First-principles data

HSE06 on r2SCAN geometries predicts that an O atom (bonded to 2 In and 1 Ga; 1.43 Å from the defect) at interstitial H (charge +1; as a hydroxyl; nearest metals Ga at 2.3 Å, In at 2.7 Å, In at 2.8 Å, Ga at 2.8 Å and In at 3.0 Å) in InGaZnO4 (amorphous) (remark: such values missed their lab check; a learned potential made the glass) has a quadrupole coupling C_Q of ¹⁷O of 3.43 MHz.